First-principles data

Q: What does HSE06 give for the Sb(Al) defect in rhombohedral LAO (R-3c) (net magnetization 0 μB (q = +2), 1 μB (q = +1)) (remark: one charge is never the lowest (negative U); from an extrapolated curve; such barriers missed their lab check, and real ones can be far lower)?
A: The classical barrier to electron trapping by the defect in charge state +2, from configuration-coordinate curves is 0.19 eV, the activation barrier for capture of an electron at charge +2, Marcus model is 0.18 eV and the Marcus barrier for valence-band hole capture by the +1 charge state is 1.61 eV.

Q: What does DD-r2SCAN give for substitutional bismuth on the aluminum site in alpha-Al2O3 (No. 167) (total magnetic moment 1 μB for q = -1 and 0 μB for q = -2) (remark: such barriers missed their lab check, and real ones can be far lower)?
A: The classical barrier to electron trapping by the defect in charge state -1, from configuration-coordinate curves is 0.01 eV and the activation barrier for capture of an electron at charge -1, Marcus model is 0.00 eV.

Task: estimate the DD-r2SCAN result for the (Vac(Ge)–Oᵢ) defect complex in zinc-blende Si₀.₅Ge₀.₅ (ordered-alloy cell, N↑ − N↓ equivalent to 1 μB with defect charge -1 and 0 μB with defect charge -2) (remark: the same atoms are lower as another defect; such barriers missed their lab check, and real ones can be far lower).
Answer: classical barrier to electron trapping by the defect in charge state -1, from configuration-coordinate curves 0.03 eV, activation barrier for capture of an electron at charge -1, Marcus model 0.03 eV and Marcus barrier for valence-band hole capture by the -2 charge state 0.80 eV

Q: What does r2SCAN give for the Y(Ti) defect in anatase titanium dioxide (I4₁/amd) (net magnetization 2 μB (q = +1), 1 μB (q = 0)) (remark: the same atoms are lower as another defect; the carrier changes its orbital on the way; from an extrapolated curve; such barriers missed their lab check, and real ones can be far lower)?
A: The classical barrier to electron trapping by the defect in charge state +1, from configuration-coordinate curves is 0.30 eV and the activation barrier for capture of an electron at charge +1, Marcus model is 0.43 eV.

Q: What does r2SCAN give for Al on Ga's site next to a vacancy of Ga in InGaZnO4 (P2/m) (with its cations ordered, net spin 1 μB at charge 0 and 0 μB at charge -1) (remark: the spin is unsure; one charge is never the lowest (negative U); the carrier changes its orbital on the way; such barriers missed their lab check, and real ones can be far lower)?
A: The classical barrier to electron trapping by the defect in charge state 0, from configuration-coordinate curves is 0.02 eV, the activation barrier for capture of an electron at charge 0, Marcus model is 0.00 eV and the Marcus barrier for valence-band hole capture by the -1 charge state is 0.01 eV.

Q: What does DD-r2SCAN give for the (C(O)–Si(Hf)) defect complex in m-hafnia (on O bonded to 3 Hf at 2.08 Å on average, magnetization 1 μB per cell at charge +3 and 0 μB per cell at charge +2) (remark: it has rearranged away from the named sites; the host also self-traps holes; such barriers missed their lab check, and real ones can be far lower)?
A: The hole capture barrier E_b (classical, CCD, initial charge state q = +2) is 0.51 eV and the Marcus barrier for valence-band hole capture by the +2 charge state is 0.48 eV.

Q: What does HISS give for the Os(Ti) defect in tetragonal STO (I4/mcm) (net magnetization 2 μB (q = +2), 3 μB (q = +1)) (remark: depends on the cell's size; may include a distortion of the host itself; such barriers missed their lab check, and real ones can be far lower)?
A: The classical barrier to electron trapping by the defect in charge state +2, from configuration-coordinate curves is 0.63 eV, the activation barrier for capture of an electron at charge +2, Marcus model is 0.64 eV and the Marcus barrier for valence-band hole capture by the +1 charge state is 0.05 eV.

Q: What does HISS give for the (Al(Si)–Oᵢ) defect complex in silicon-I (net magnetization 0 μB (q = +1), 1 μB (q = 0)) (remark: one charge is never the lowest (negative U); one vibration describes it poorly; from an extrapolated curve; such barriers missed their lab check, and real ones can be far lower)?
A: The classical barrier to electron trapping by the defect in charge state +1, from configuration-coordinate curves is 0.01 eV, the activation barrier for capture of an electron at charge +1, Marcus model is 0.00 eV and the Marcus barrier for valence-band hole capture by the 0 charge state is 0.07 eV.

Task: estimate the r2SCAN result for the (Mn(Ga)–Vac(N)) defect complex in hexagonal gallium nitride (net magnetization 5 μB (q = 0), 4 μB (q = -1)) (remark: such barriers missed their lab check, and real ones can be far lower).
Answer: classical barrier to electron trapping by the defect in charge state 0, from configuration-coordinate curves 0.14 eV, activation barrier for capture of an electron at charge 0, Marcus model 0.14 eV, hole capture barrier E_b (classical, CCD, initial charge state q = -1) 1.25 eV and Marcus barrier for valence-band hole capture by the -1 charge state 1.02 eV

Q: What does HSE06 give for the Rh(Ga) defect in beta-gallium(III) oxide (on Ga bonded to 6 O at 2.00 Å on average, magnetization 2 μB per cell at charge +2 and 1 μB per cell at charge +1) (remark: the host also self-traps holes; such barriers missed their lab check, and real ones can be far lower)?
A: The hole capture barrier E_b (classical, CCD, initial charge state q = +1) is 0.05 eV and the Marcus barrier for valence-band hole capture by the +1 charge state is 0.05 eV.

Task: estimate the DD-r2SCAN result for the (Hf(Al)–Vac(N)) defect complex in wurtzite aluminum nitride (P6₃mc) (net magnetization 1 μB (q = -1), 0 μB (q = -2)) (remark: such barriers missed their lab check, and real ones can be far lower).
Answer: classical barrier to electron trapping by the defect in charge state -1, from configuration-coordinate curves 0.11 eV and activation barrier for capture of an electron at charge -1, Marcus model 0.10 eV

Task: estimate the HISS result for the (C(As)–Vac(Ga)) defect complex in ZB gallium arsenide (total magnetic moment 1 μB for q = -1 and 2 μB for q = -2, metastable configuration at q = -1) (remark: may be a broken-symmetry spin state; the pair isn't bound at some charges; the carrier changes its orbital on the way; from an extrapolated curve; such barriers missed their lab check, and real ones can be far lower).
Answer: hole capture barrier E_b (classical, CCD, initial charge state q = -2) 0.10 eV and Marcus barrier for valence-band hole capture by the -2 charge state 0.05 eV

Q: What does r2SCAN give for the Pt(Ga) defect in zinc-blende gallium phosphide (F-43m) (net magnetization 0 μB (q = -1), 1 μB (q = -2)) (remark: the spin is unsure; a lower electronic state was found; the carrier changes its orbital on the way; such barriers missed their lab check, and real ones can be far lower)?
A: The classical barrier to electron trapping by the defect in charge state -1, from configuration-coordinate curves is 0.38 eV and the activation barrier for capture of an electron at charge -1, Marcus model is 0.19 eV.

Task: estimate the DD-r2SCAN result for the (C(N)–Vac(N)) defect complex in β-silicon nitride (N sites: CN = 3 to Si, d_avg = 1.74 Å, and CN = 3 to Si, d_avg = 1.74 Å, M = 1 μB (q = -1), 0 μB (q = -2), metastable at q = -1) (remark: the pair isn't bound at some charges; such barriers missed their lab check, and real ones can be far lower).
Answer: classical barrier to electron trapping by the defect in charge state -1, from configuration-coordinate curves 1.00 eV, activation barrier for capture of an electron at charge -1, Marcus model 0.68 eV and Marcus barrier for valence-band hole capture by the -2 charge state 2.48 eV

Q: What does HISS give for P on Si's site next to interstitial H in α-quartz SiO2 (P3221) (net spin 0 μB at charge +2 and 1 μB at charge +1) (remark: it has rearranged away from the named sites; one charge is never the lowest (negative U); the pair isn't bound at some charges; one vibration describes it poorly; such barriers missed their lab check, and real ones can be far lower)?
A: The hole capture barrier E_b (classical, CCD, initial charge state q = +1) is 0.04 eV.

Task: estimate the HISS result for Au on Mg's site in MgO (Fm-3m) (net spin 1 μB at charge +2 and 2 μB at charge +1) (remark: the spin is unsure; a lower electronic state was found; from an extrapolated curve; such barriers missed their lab check, and real ones can be far lower).
Answer: hole capture barrier E_b (classical, CCD, initial charge state q = +1) 0.01 eV

Q: What does HSE06 give for the C(O) defect in A-lanthana (total magnetic moment 0 μB for q = +4 and 1 μB for q = +3, metastable configuration at q = +3) (remark: it has rearranged away from the named sites; one charge is never the lowest (negative U); an unsure charge correction; from an extrapolated curve; such barriers missed their lab check, and real ones can be far lower)?
A: The classical barrier to electron trapping by the defect in charge state +4, from configuration-coordinate curves is 0.10 eV.

Q: What does HSE06 give for the (Vac(O)–Vac(O)) defect complex in ordered Hf₀.₅Zr₀.₅O₂ (Pc) (O site with Hf×2, Zr×2 at ⟨d⟩ = 2.19 Å plus O site with Hf×2, Zr×2 at ⟨d⟩ = 2.19 Å, spin moment 1 μB at q = +1, 0 μB at q = 0, metastable configuration for q = +1) (remark: such barriers missed their lab check, and real ones can be far lower)?
A: The classical barrier to electron trapping by the defect in charge state +1, from configuration-coordinate curves is 0.30 eV and the activation barrier for capture of an electron at charge +1, Marcus model is 0.30 eV.

Q: What does HSE06 give for the Sb(Cd) defect in zinc-blende cadmium telluride (F-43m) (net magnetization 0 μB (q = +1), 1 μB (q = 0)) (remark: one vibration describes it poorly; such barriers missed their lab check, and real ones can be far lower)?
A: The classical barrier to electron trapping by the defect in charge state +1, from configuration-coordinate curves is 0.13 eV.

Q: What does DD-r2SCAN give for the P(In) defect in zinc-blende indium phosphide (net magnetization 0 μB (q = +2), 1 μB (q = +1)) (remark: from an extrapolated curve; such barriers missed their lab check, and real ones can be far lower)?
A: The classical barrier to electron trapping by the defect in charge state +2, from configuration-coordinate curves is 0.13 eV.

Q: What does HISS give for Si on C's site in 3C-SiC (F-43m) (net spin 1 μB at charge +1 and 0 μB at charge 0) (remark: from an extrapolated curve; such barriers missed their lab check, and real ones can be far lower)?
A: The hole capture barrier E_b (classical, CCD, initial charge state q = 0) is 0.01 eV.

Q: What does r2SCAN give for the Bi(Zn) defect in wurtzite zinc oxide (P6₃mc) (net magnetization 0 μB (q = +3), 1 μB (q = +2)) (remark: one charge would lose its carrier to a band; such barriers missed their lab check, and real ones can be far lower)?
A: The classical barrier to electron trapping by the defect in charge state +3, from configuration-coordinate curves is 0.84 eV and the hole capture barrier E_b (classical, CCD, initial charge state q = +2) is 0.79 eV.

Q: What does r2SCAN give for Si on Hf's site in HfSiO4 (I41/amd) (net spin 1 μB at charge +1 and 0 μB at charge 0) (remark: the same atoms are lower as another defect; from an extrapolated curve; such barriers missed their lab check, and real ones can be far lower)?
A: The hole capture barrier E_b (classical, CCD, initial charge state q = 0) is 0.11 eV and the Marcus barrier for valence-band hole capture by the 0 charge state is 0.12 eV.

Q: What does HISS give for the Ag(Ga) defect in CuAu-I ordered In₀.₅Ga₀.₅As (net magnetization 1 μB (q = -1), 0 μB (q = -2)) (remark: such barriers missed their lab check, and real ones can be far lower)?
A: The classical barrier to electron trapping by the defect in charge state -1, from configuration-coordinate curves is 0.19 eV, the activation barrier for capture of an electron at charge -1, Marcus model is 0.21 eV and the Marcus barrier for valence-band hole capture by the -2 charge state is 0.49 eV.

Task: estimate the HSE06 result for the (C(Ge)–S(Ge)) defect complex in diamond-cubic germanium (net magnetization 1 μB (q = +1), 0 μB (q = 0)) (remark: such barriers missed their lab check, and real ones can be far lower).
Answer: classical barrier to electron trapping by the defect in charge state +1, from configuration-coordinate curves 0.51 eV, activation barrier for capture of an electron at charge +1, Marcus model 0.45 eV, hole capture barrier E_b (classical, CCD, initial charge state q = 0) 0.07 eV and Marcus barrier for valence-band hole capture by the 0 charge state 0.05 eV

Task: estimate the DD-r2SCAN result for the Ni(Si) defect in sinoite (disilicon dinitride oxide) (net magnetization 5 μB (q = +1), 4 μB (q = 0)) (remark: the spin is unsure; from an extrapolated curve; such barriers missed their lab check, and real ones can be far lower).
Answer: hole capture barrier E_b (classical, CCD, initial charge state q = 0) 0.05 eV

Q: What does r2SCAN give for C on O's site in rutile SnO2 (P42/mnm) (net spin 0 μB at charge +4 and 1 μB at charge +3, in a metastable form at charge +3) (remark: it has rearranged away from the named sites; one charge is never the lowest (negative U); the same atoms are lower as another defect; such barriers missed their lab check, and real ones can be far lower)?
A: The hole capture barrier E_b (classical, CCD, initial charge state q = +3) is 0.10 eV.

Task: estimate the HISS result for the N(O) defect in zircon (ZrSiO₄) (net magnetization 0 μB (q = +1), 1 μB (q = 0)) (remark: one charge is never the lowest (negative U); the same atoms are lower as another defect; a lower electronic state was found; the carrier changes its orbital on the way; one vibration describes it poorly; from an extrapolated curve; such barriers missed their lab check, and real ones can be far lower).
Answer: classical barrier to electron trapping by the defect in charge state +1, from configuration-coordinate curves 0.00 eV

Task: estimate the DD-r2SCAN result for the As(O) defect in monoclinic zirconium dioxide (on O bonded to 3 Zr at 2.09 Å on average, magnetization 1 μB per cell at charge 0 and 0 μB per cell at charge -1) (remark: it has rearranged away from the named sites; one charge is never the lowest (negative U); such barriers missed their lab check, and real ones can be far lower).
Answer: classical barrier to electron trapping by the defect in charge state 0, from configuration-coordinate curves 0.50 eV and activation barrier for capture of an electron at charge 0, Marcus model 0.49 eV